crystal  space group  case  theory  work function Φ [eV]
LaNi2Ga5  Immm  (103) surface, no spin  r²SCAN  4.13
V5Ge3(112)  I4/mcm  -  r2SCAN+rVV10  4.06
Zr2Hf2O(111)  P4/mmm  -  r²SCAN  4.25
Hf3Co  Cmcm  (021) surface  r²SCAN  3.26
PtSc2Si(110)  Amm2  -  r2SCAN+rVV10  4.09
B2 TcV(310)  -  -  r²SCAN  3.89
ThAu2  P6/mmm  (0001) surface  r2SCAN+rVV10  4.04
Cr2V3(107)  I4/mmm  -  r²SCAN  4.19